{"formula": "CuInSSe", "sg": "P3m1, no. 156", "xc": "DFT-PBEsol", "density of states within about 0.2 eV of the Fermi level [states/eV per atom]": 0.175, "mean Fermi velocity [10⁵ m/s]": 2.670, "shear modulus (Hill average) [GPa]": 17.03, "Young's modulus (Hill average) [GPa]": 46.76, "elastic constant C11 [GPa]": 82.44, "elastic constant C12 [GPa]": 53.84}
{"formula": "HfSTe", "sg": "P63mc, no. 186", "case": "2D form, thickness of 4 layers", "xc": "PBE+D3(BJ)", "remark": "doubtful", "density of states within about 0.2 eV of the Fermi level [states/eV per atom]": 0.295}
{"formula": "Ti2Sn2MoSe10", "sg": "C2, no. 5", "case": "2D form, 1 monolayer", "xc": "DFT (LDA)", "density of states within about 0.2 eV of the Fermi level [states/eV per atom]": 0.504}
{"formula": "TaMoS2Te2", "sg": "Cm", "case": "sheet, 1 layer", "xc": "PBE+D3(BJ)", "density of states within about 0.2 eV of the Fermi level [states/eV per atom]": 0.652}
{"formula": "1T-tantalum(IV) sulfide", "sg": "P-3m1, no. 164", "case": "2D form, thickness of 2 layers", "xc": "DFT-PBE", "density of states within about 0.2 eV of the Fermi level [states/eV per atom]": 0.480}
{"formula": "RuIr", "sg": "P4/mmm, no. 123", "xc": "DFT-PBE", "density of states within about 0.2 eV of the Fermi level [states/eV per atom]": 0.936, "mean Fermi velocity [10⁵ m/s]": 6.669}
{"formula": "IrPd3", "sg": "P21/m, no. 11", "xc": "DFT-PBEsol", "density of states within about 0.2 eV of the Fermi level [states/eV per atom]": 1.562}
{"formula": "β-FeB", "sg": "Pnma", "case": "(010) surface, 5.9 Å film", "xc": "DFT-PBEsol", "density of states within about 0.2 eV of the Fermi level [states/eV per atom]": 0.972, "spin polarisation near the Fermi level [%]": -51.46, "largest spin moment on one atom [μB]": 1.612}
{"formula": "HfNb3Ti2C6", "sg": "C2/m", "case": "(100) surface, 19.9 Å film", "xc": "DFT-PBEsol", "density of states within about 0.2 eV of the Fermi level [states/eV per atom]": 0.262}
{"formula": "CoNiSi2", "case": "(010) film, about 12 Å thick (on the ordered crystal's own axes)", "xc": "DFT-PBEsol", "density of states within about 0.2 eV of the Fermi level [states/eV per atom]": 0.489}
{"formula": "hcp cadmium metal", "case": "(0001) surface plane, 13.2 Å thick layer", "xc": "DFT (LDA)", "remark": "doubtful: the k-mesh, or the interpolation on it, may be too coarse", "density of states within about 0.2 eV of the Fermi level [states/eV per atom]": 0.188}
{"formula": "Pb2CGe", "sg": "R3m, no. 160", "case": "(11-20) surface plane, 8.2 Å thick layer", "xc": "DFT (LDA)", "remark": "doubtful", "density of states within about 0.2 eV of the Fermi level [states/eV per atom]": 0.453}
{"formula": "TaSeTe", "sg": "R3m, no. 160", "case": "2D form, thickness of 4 layers", "xc": "optB88-vdW", "density of states within about 0.2 eV of the Fermi level [states/eV per atom]": 0.871}
{"formula": "TaZrS4", "sg": "P2/m, no. 10", "xc": "PBE+D3(BJ)", "density of states within about 0.2 eV of the Fermi level [states/eV per atom]": 0.341}
{"formula": "HgMgS2", "sg": "P4/mmm, no. 123", "case": "(110) surface plane, 5.3 Å thick layer", "xc": "DFT-PBEsol", "density of states within about 0.2 eV of the Fermi level [states/eV per atom]": 0.189}
{"formula": "Ge2SiC", "sg": "P3m1, no. 156", "case": "(11-20) surface plane, 7.1 Å thick layer", "xc": "DFT (LDA)", "density of states within about 0.2 eV of the Fermi level [states/eV per atom]": 0.083}
{"formula": "Li2Sn5", "sg": "P4/mbm, no. 127", "case": "(100) surface plane, 10.2 Å thick layer", "xc": "DFT-PBEsol", "density of states within about 0.2 eV of the Fermi level [states/eV per atom]": 0.505}
{"formula": "WTiN2", "sg": "P-3m1, no. 164", "case": "(10-10) surface plane, 9.9 Å thick layer", "xc": "DFT-PBE", "density of states within about 0.2 eV of the Fermi level [states/eV per atom]": 0.372}
{"formula": "CaBe2Ge2", "sg": "P4/nmm", "case": "(100) surface, 3.9 Å film", "xc": "rSCAN", "remark": "doubtful", "density of states within about 0.2 eV of the Fermi level [states/eV per atom]": 0.341}
{"formula": "PtCu", "sg": "P4mm, no. 99", "case": "(110) surface plane, 7.7 Å thick layer", "xc": "DFT-PBE", "density of states within about 0.2 eV of the Fermi level [states/eV per atom]": 0.748}
{"formula": "AlCu", "sg": "P-6m2", "case": "(11-20) surface, 4.1 Å film", "xc": "DFT (LDA)", "density of states within about 0.2 eV of the Fermi level [states/eV per atom]": 0.430}
{"formula": "In", "sg": "Fm-3m", "xc": "DFT-PBE", "density of states within about 0.2 eV of the Fermi level [states/eV per atom]": 0.441, "mean Fermi velocity [10⁵ m/s]": 14.40}
{"formula": "hcp copper", "sg": "P63/mmc, no. 194", "case": "(0001) surface plane, 19.1 Å thick layer", "xc": "DFT-PBE", "density of states within about 0.2 eV of the Fermi level [states/eV per atom]": 0.346}
{"formula": "bct Sn", "sg": "I4/mmm", "case": "(110) surface, 15.1 Å film", "xc": "DFT-PBE", "density of states within about 0.2 eV of the Fermi level [states/eV per atom]": 0.524}
{"formula": "TaNbC2", "sg": "P4/mmm", "case": "(110) surface, 8.9 Å film", "xc": "DFT-r2SCAN", "remark": "doubtful", "density of states within about 0.2 eV of the Fermi level [states/eV per atom]": 0.388}
{"formula": "NaLiGaH2", "case": "slab model of the (110) surface, thickness t ≈ 8 Å (ordered-cell indices)", "xc": "rev-vdW-DF2", "remark": "doubtful", "density of states within about 0.2 eV of the Fermi level [states/eV per atom]": 0.096}
{"formula": "W2MoSi6", "case": "slab model of the (100) surface, ~12 Å thick ({112} of the parent tetragonal lattice), outermost Si replaced by As", "xc": "RPBE", "density of states within about 0.2 eV of the Fermi level [states/eV per atom]": 0.415}
{"formula": "TaW2Mo", "sg": "Cmm2", "case": "(010) surface, 4.5 Å film", "xc": "DFT-r2SCAN", "density of states within about 0.2 eV of the Fermi level [states/eV per atom]": 1.004}
{"formula": "TiS2 (titanium(IV) sulfide)", "sg": "P-3m1, no. 164", "case": "2D form, thickness of 3 layers", "xc": "rVV10", "remark": "doubtful", "density of states within about 0.2 eV of the Fermi level [states/eV per atom]": 0.143}
{"formula": "CoAl (cobalt aluminide)", "case": "slab model of the (110) surface, thickness ≈ 10 Å", "xc": "DFT-PBEsol", "density of states within about 0.2 eV of the Fermi level [states/eV per atom]": 0.596}
{"formula": "WMo", "case": "(010) film, about 9 Å thick ({110} on the underlying cubic axes), with Nb for the outermost Mo", "xc": "DFT-PBE", "density of states within about 0.2 eV of the Fermi level [states/eV per atom]": 0.705}
{"formula": "hexagonal close-packed elemental silver", "case": "(10-10) surface plane, 9.9 Å thick layer", "xc": "DFT-PBE", "density of states within about 0.2 eV of the Fermi level [states/eV per atom]": 0.289}